Simulation summary

a-HfO$_{2}$ slab with 6.7 surface OH per nm², reaction C6H13S* + H2O → HexSH + OH* at a full inhibitor layer of hexanethiol (bound by HexSH + OH* → C6H13S* + H2O; 4.2 per nm²), 1.19 nm² cell
functional: optB88-vdW//r2SCAN+rVV10
remark: r2SCAN+rVV10 missed its lab check on layers' densities and losses; one patch of a glass that a learned potential made
barrier height measured from the adsorbed state: 0.98 eV
ΔE$_{TS}$ (vs. separated reactants): 0.31 eV
reaction energy from the separated reactants to the adsorbed products: 0.26 eV
overall reaction energy, separated reactants to separated products: 0.67 eV
gaseous product desorption energy: 0.41 eV

(01$\bar{1}$2) InF$_{3}$, ligand transfer F* + SiCl2(CH3)2 → Cl* + SiFCl(CH3)2, which hands Cl to a top In atom (originally bonded to 6 F), 1.17 nm² cell
functional: ωB97M-V//r2SCAN+rVV10
remark: r2SCAN+rVV10 missed its lab check on barriers
barrier height measured from the adsorbed state: 0.24 eV
apparent activation barrier relative to the separated reactants: -0.26 eV
reverse activation barrier relative to the adsorbed products: 0.97 eV
effective activation energy E$_{a}$,eff (largest uphill climb from any state to a later one, desorption included): 0.45 eV

a-TiO$_{2}$ slab with 4.1 surface OH per nm², reaction O-H* + MoO2Br2 → O-MoOBr2(OH)*, 1.46 nm² cell
functional: ωB97M-V//r2SCAN+rVV10
remark: r2SCAN+rVV10 missed its lab check on barriers; a higher saddle may lie on the way; an unconfirmed saddle; one patch of a glass that a learned potential made
barrier height measured from the adsorbed state: 1.15 eV
ΔE$_{TS}$ (vs. separated reactants): -0.23 eV

clean Cu(111) surface, reaction Co(CO)3(NO) → Co(CO)2(NO)* + CO*, 0.88 nm² cell
functional: r2SCAN+rVV10
remark: this method missed its lab check on barriers
barrier height measured from the adsorbed state: 0.20 eV
ΔE$_{TS}$ (vs. separated reactants): -0.90 eV

NH$_{2}$/OH/NH-terminated amorphous Si$_{2}$N$_{2}$O (1.7, 3.4 and 3.4 groups/nm², respectively), reaction O-H* + SiH3Cl → O-SiH3* + HCl, 1.18 nm² cell
functional: HSE06-D3(BJ)//r2SCAN+rVV10
remark: r2SCAN+rVV10 missed its lab check on barriers; its edge-sharing tetrahedra may be unusually reactive; one patch of a glass that a learned potential made; the slab has a lower form
barrier height measured from the adsorbed state: 0.63 eV
ΔE$_{TS}$ (vs. separated reactants): 0.11 eV

(10$\bar{1}$0) surface of GaN with one OH bonded to each outermost gallium atom and one H to each outermost nitrogen atom, etch step *Ga + *OH + HF(g) + HF(g) → *Ga-F + HF(g) + H2O(g) (HF turning OH into H2O, with a second HF as the proton's relay), 0.99 nm² cell
functional: rev-vdW-DF2//r2SCAN+rVV10
remark: not checked against measurements; a higher saddle may lie on the way; the saddle covers only a later part of the step
activation energy relative to the start of the reaction path: 0.16 eV
transition state energy E$_{TS}$ referenced to the free reactants: -1.25 eV
largest forward energy span between any two states of the reaction profile, including desorption: 1.19 eV

clean Mo(110) surface, reaction FC6H4NH2 → C6H5FN* + H* (by C-H scission), 1.12 nm² cell
functional: rev-vdW-DF2//r2SCAN+rVV10
remark: r2SCAN+rVV10 missed its lab check on barriers
barrier height measured from the adsorbed state: 0.86 eV
ΔE$_{TS}$ (vs. separated reactants): -2.12 eV

(2×2) oxygen-covered Ru(0001) surface at 1/4 monolayer coverage in hcp sites, reaction HfCl4 → HfCl3* + Cl* (dissociative adsorption), 1.01 nm² cell
functional: rev-vdW-DF2//r2SCAN+rVV10
remark: r2SCAN+rVV10 missed its lab check on barriers
ΔE‡ (from the adsorbed state): 0.28 eV
relative energy of the transition state (zero = separated reactants): -2.01 eV
reverse activation energy: 0.25 eV

clean W(110) surface, reaction MoCl5 → MoCl5* (between the inhibitors) at a full inhibitor layer of hexanethiol (bound by HexSH → C6H13S* + ½ H2; 6.1 per nm²), less one molecule per cell,, 1.48 nm² cell
functional: r2SCAN+rVV10
remark: not checked against measurements; the adsorbed precursor is ionized, so this holds only at about one per cell; the inhibitors move aside, over an unknown barrier; the reference layer relaxed to a lower form; the top may be a constrained point on the way into the layer
barrier height measured from the adsorbed state: 1.07 eV

bare (100) face of TiN, reaction Ru(PhEt)(Et-chd) → Ru(PhEt)* + Et-chd* (Ru(PhEt)(Et-chd) = (1-ethyl-1,4-cyclohexadiene)(ethylbenzene)ruthenium) at a full inhibitor layer of ethanol (bound by EtOH → C2H5O* + ½ H2; 6.7 per nm²), 1.78 nm² cell
functional: r2SCAN+rVV10
remark: not checked against measurements; a surface atom is drawn up, over an unknown barrier; from a constrained structure, not a true saddle; its electronic state is in doubt
barrier height measured from the adsorbed state: 6.34 eV

hydrogen-covered silicon (001) 2×1 surface, reaction SiHCl3(g) + H* → SiHCl2* + HCl(g) (exchange with a surface group; the two bonds swap partners) at a surface Ge atom next to Si, 2.36 nm² cell
functional: ωB97M-V//r2SCAN+rVV10
remark: not checked against measurements
ΔE‡ (from the adsorbed state): 1.97 eV
relative energy of the transition state (zero = separated reactants): 1.62 eV
E$_{a}$,rev (from adsorbed products): 1.41 eV
maximum uphill energy along the full pathway through desorption, from any state to any later one: 1.97 eV

germanium (100) surface, 2×1 dimer reconstruction, with one hydrogen atom on each dimer atom, reaction Ge-H* + GeH4 → Ge-GeH3* + H2, 1.28 nm² cell
functional: r2SCAN+rVV10
remark: this method missed its lab check on barriers; other bonds change too
barrier height measured from the adsorbed state: 1.84 eV
ΔE$_{TS}$ (vs. separated reactants): 1.63 eV